First-principles data

* Ca2MgBe6Al3P9 (P63): r2SCAN enthalpy of formation -0.69 eV per atom
* Y2Si5 (P1, No. 1): r2SCAN enthalpy of formation -0.50 eV per atom
* Zn3Hg2Te5 (P-6m2, No. 187): r²SCAN+rVV10 enthalpy of formation -0.18 eV per atom
* YBa3N3 (Pnma, No. 62): r2SCAN enthalpy of formation -0.87 eV per atom
* BeO6 (I-42d, No. 122): r2SCAN enthalpy of formation -0.39 eV per atom
* Nb2SrO4 (P21/c, No. 14): r2SCAN enthalpy of formation -2.89 eV per atom
* ScCuO3 (R3c, No. 161): r2SCAN enthalpy of formation -2.16 eV per atom
* FePd (I41/amd): r2SCAN enthalpy of formation -0.07 eV per atom
* ZnHgSb2 (P21/m, No. 11): r²SCAN+rVV10 enthalpy of formation 0.07 eV per atom
* MnPr2TlTe5 (P-1, No. 2): r2SCAN enthalpy of formation -1.16 eV per atom
* Na2MgIn7 (P-4m2): r2SCAN enthalpy of formation -0.16 eV per atom
* TaSnCu2Te5 (P-4, No. 81): r²SCAN+rVV10 enthalpy of formation -0.22 eV per atom
* vanadium monoxide (C2/m, No. 12): r²SCAN+U enthalpy of formation -2.00 eV per atom [expt.: VO (Fm-3m): formation enthalpy = -426.38 kJ/mol]
* Mn3MoAs3 (P-1, No. 2): r²SCAN+rVV10 enthalpy of formation -0.37 eV per atom
* Pt4CuSb3 (C2): r²SCAN+rVV10 enthalpy of formation -0.28 eV per atom
* SrSnN2 (R-3m): r²SCAN+rVV10 enthalpy of formation -0.51 eV per atom
* Pt4Ta3C (R-3, No. 148): r2SCAN enthalpy of formation -0.46 eV per atom
* Ge5Si3O16 (C2, No. 5): r2SCAN enthalpy of formation -2.21 eV per atom
* Al14CuFe7 (P4/mmm, No. 123): r2SCAN enthalpy of formation -0.25 eV per atom
* B1 beryllium oxide: r²SCAN0 enthalpy of formation -2.53 eV per atom [expt.: BeO (P63mc): formation enthalpy = -611 kJ/mol (from combustion enthalpy of the element)]
* ScLa3Ge3 (Pnma, No. 62): r2SCAN enthalpy of formation -0.89 eV per atom
* magnesium aluminate (P21/m, No. 11): r2SCAN enthalpy of formation -3.16 eV per atom [expt.: MgAl2O4 (Fd-3m): formation enthalpy = -2306.2 kJ/mol (298 K)]
* lanthanum(III) telluride (I-42d, No. 122): r²SCAN+rVV10 enthalpy of formation -1.87 eV per atom [expt.: La2Te3 (I-43d): formation enthalpy = -784.9 kJ/mol]
* BeNb3O6 (Cmc21): r2SCAN enthalpy of formation -2.58 eV per atom